Q: What does r²SCAN+SOC give for TiNbC2 in P-6m2?
A: The heat of formation is -0.72 eV/atom.

Task: estimate the PBEsol result for Ga5AlP2As4 in R3.
Answer: heat of formation -0.35 eV/atom

Task: estimate the HSE06 result for Cd2Si2BiAs3 in C2.
Answer: heat of formation -0.08 eV/atom

Q: What does HSE06 give for Fr2K3I2Br3 in C2/m?
A: The heat of formation is -1.79 eV/atom.